| crystal | space group | case | functional | remark | result |
|---|---|---|---|---|---|
| monoclinic CoTeO₄ | P2₁/c | - | hybrid DFT (HSE06) | - | volume 11.1 Å^3/atom |
| TeOF2 | P21 | - | hybrid DFT (HSE06) | - | calculated smallest valence-to-conduction band separation at the same k-point 5.69 eV |
| tetragonal Cu₂Sc₅Sb | I4/mcm | - | DFT-PBEsol | - | net spin moment 0.00 μB per atom |
| TbPdSn | Pnma | (101) surface | DFT (r2SCAN) | on (101), S next to Tb, H to Pd and Tb | r2SCAN final-state (FS) energy of H₂S split into neighbouring adsorbates -1.71 eV |
| orthorhombic MnCuCl₃ | Pnma | - | r2SCAN+U+rVV10 | - | density 3.51 g/cc; formation energy with respect to competing phases 50 meV atom⁻¹ |
| Tl3AsO4 | P63 | - | G₀W₀@r2SCAN | - | bandgap calculated with G0W0 4.22 eV |
| DyFe2Al2B | P4/mmm | (001) surface | DFT (r2SCAN) | on (001), next to Al and Dy | r2SCAN final-state (FS) energy of CH₄ split into neighbouring adsorbates -1.03 eV |
| C14 HfAl2 | P63/mmc | - | DFT (r2SCAN) | - | crystal elongation from the Wulff construction 1.03; particle flatness (Wulff model) 1; Wulff area fraction of the main facet family 25 %; area-weighted mean surface energy from the Wulff construction 1.79 J m⁻²; E_f of a 5 nm nanoparticle -0.278 eV atom⁻¹; sphericity (Wulff construction) 0.98 |
| maricite-type VMnAgO₄ | - | - | r2SCAN+rVV10 | - | formation energy per atom -1.98 eV atom⁻¹ |
| Ag2CdSiTe2Se2 | C2 | interstitial Na | the study of a defect (r2SCAN+rVV10, against HSE06's band edges) | - | E_form (mid-gap Fermi level, growth conditions favoring the defect) 1.12 eV; interstitial formation energy at mid-gap (elemental reference) -0.81 eV |
| orthorhombic VHfAs(112) slab | Pnma | - | DFT (r2SCAN) | - | work function φ 3.88 eV |
| rhombohedral BiSb₃Te₆ | R3m | - | r2SCAN+D4 | - | formation energy per atom -0.16 eV atom⁻¹ |
| rhombohedral InSiSe₃ | R3̄ | - | r2SCAN+rVV10 | - | hydrogenic donor binding energy 16.6 meV; hydrogenic donor radius 36.2 angstrom; total (electronic + ionic) dielectric constant ε_0 for screening of a point charge 12.2 |
| rhombohedral LiSbO₃(112̄6) slab | R3c | - | r2SCAN+rVV10 | may be polar | surface energy per unit area 1.94 J m⁻² |
| monoclinic Cu2SiS3 | Cc | P on S's site | the study of a defect (r2SCAN, against HSE06's band edges) | - | E_form (mid-gap Fermi level, growth conditions favoring the defect) 0.64 eV |
| monoclinic Ti₇GeO₁₆ | Pc | - | DFT (r2SCAN) | - | net spin moment 0.00 μB per atom |